compound & system & functional & remark & result \\
\hline
a rearranged form of amorphous InGaZnO4 with OH, after replacing 6.9 OH per nm² by F & 1.16 nm² cell & r2SCAN+rVV10 & one patch of a glass that a learned potential made & avg. Bader partial charge prior to modification, surface Zn binding 1 added F 1.33 e; mean Bader charge of surface Zn bonded to 1 added F, after modification 1.38 e; initial mean bond distance to back-bonded O neighbours, intact bonds, for surface Zn that takes up 1 added F 1.995 Å; ⟨d(Zn–O)⟩ of the intact back bonds after modification for surface Zn bonded to 1 of the added F atoms 2.003 Å \\
S-covered RuAl(110) at a coverage of 4.0 S atoms/nm², starting from the clean surface & 1.00 nm² cell & r2SCAN+rVV10 & r2SCAN+rVV10's magnetism here may be an artefact & avg. Bader partial charge prior to modification, surface Al binding 2 added S 1.72 e; mean Bader charge of surface Al bonded to 2 added S, after modification 2.17 e; initial mean bond distance to back-bonded Ru neighbours, intact bonds, for surface Al that takes up 2 added S 2.574 Å; ⟨d(Al–Ru)⟩ of the intact back bonds after modification for surface Al bonded to 2 of the added S atoms 2.608 Å \\
reorganized form of the bare monoclinic HfO2 (001) facet after removal of 8.5 O/nm² and addition of 2 F in place of each & 1.05 nm² cell & r2SCAN+rVV10 & a rebuilt layer, which a real surface needn't reach & avg. Bader partial charge prior to modification, surface Hf binding 4 added F 2.65 e; mean Bader charge of surface Hf bonded to 4 added F, after modification 2.82 e; initial mean bond distance to back-bonded O neighbours, intact bonds, for surface Hf that takes up 4 added F 2.158 Å; ⟨d(Hf–O)⟩ of the intact back bonds after modification for surface Hf bonded to 4 of the added F atoms 2.175 Å \\
initially bare Si0.5Ge0.5(100), with buckled dimers (p(2×2)), after adsorbing 9.8 Br per nm² & 1.23 nm² cell & r2SCAN+rVV10 & a rebuilt layer, which a real surface needn't reach; one random arrangement of the alloy & avg. Bader partial charge prior to modification, surface Ge binding 1 added Br 0.02 e; mean Bader charge of surface Ge bonded to 1 added Br, after modification 0.19 e; mean length of the intact back bonds to Ge, Si before the modification (surface Ge bonded to 1 Br of the added atoms) 2.492 Å; mean length of the intact back bonds to Ge, Si after the modification (surface Ge bonded to 1 Br of the added atoms) 2.453 Å \\
initially pristine wurtzite ZnO(10-10) with HBr adsorbed at 8.9 nm⁻² & 1.34 nm² cell & r2SCAN+rVV10 & a rebuilt layer, which a real surface needn't reach & avg. Bader partial charge prior to modification, surface O binding 1 added H -1.25 e; mean Bader charge of surface O bonded to 1 added H, after modification -1.27 e; initial mean bond distance to back-bonded Zn neighbours, intact bonds, for surface O that takes up 1 added H 1.921 Å; ⟨d(O–Zn)⟩ of the intact back bonds after modification for surface O bonded to 1 of the added H atoms 1.986 Å \\
O-covered Al(110) at a coverage of 4.4 O atoms/nm², starting from the clean surface & 0.90 nm² cell & r2SCAN+rVV10 & a rebuilt layer, which a real surface needn't reach & avg. Bader partial charge prior to modification, surface Al binding 1 added O 0.00 e; mean Bader charge of surface Al bonded to 1 added O, after modification 0.50 e; mean Al–Al back-bond length before modification, for back bonds that stay intact, surface Al bonded to 1 of the added O 2.810 Å; mean Al–Al back-bond length after modification, intact back bonds of surface Al bonded to 1 added O 2.856 Å \\
rearranged form of bare β-Ga2O3(010), after replacing 5.1 O per nm² by S & 1.37 nm² cell & r2SCAN+rVV10 & - & avg. Bader partial charge prior to modification, surface Ga binding 2 added S 1.92 e; mean Bader charge of surface Ga bonded to 2 added S, after modification 1.62 e; initial mean bond distance to back-bonded O neighbours, intact bonds, for surface Ga that takes up 2 added S 1.963 Å; ⟨d(Ga–O)⟩ of the intact back bonds after modification for surface Ga bonded to 2 of the added S atoms 1.961 Å \\
initially bare Cu(111), after adsorbing 4.6 H per nm² & 0.66 nm² cell & r2SCAN+rVV10 & - & avg. Bader partial charge prior to modification, surface Cu binding 1 added H -0.03 e; mean Bader charge of surface Cu bonded to 1 added H, after modification 0.08 e; mean Cu–Cu back-bond length before modification, for back bonds that stay intact, surface Cu bonded to 1 of the added H 2.513 Å; mean Cu–Cu back-bond length after modification, intact back bonds of surface Cu bonded to 1 added H 2.521 Å \\